First-principles data

MS-PBEl run on rhombohedral yttrium hafnium nitride YHfN2 in R-3m, No. 166 finished: density of states N(E) averaged over approximately EF ± 0.2 eV = 0.215 states/eV per atom, avg. Fermi velocity vF = 9.087 10⁵ m/s
r2SCAN meta-GGA run on orthorhombic zirconium hafnium carbide Zr2HfC3 in Immm, No. 71 finished: density of states N(E) averaged over approximately EF ± 0.2 eV = 0.128 states/eV per atom, directionally averaged bare plasma frequency = 3.335 eV, (ρλ)_avg over directions = 30.87 10⁻¹⁶ Ω m²
LAK run on Pd2AuZn3 in P4/mmm, at 10 GPa finished: density of states N(E) averaged over approximately EF ± 0.2 eV = 0.286 states/eV per atom
rSCAN run on BeCu2PbTe4 in I-4 finished: density of states N(E) averaged over approximately EF ± 0.2 eV = 0.251 states/eV per atom